r2SCAN meta-GGA predicts that CaMg2In2 (I4/mmm) has an imaginary dielectric function ε2 (interband only) at 3 eV of 13 and an imaginary dielectric function ε2 (interband only) at 5 eV of 3.4.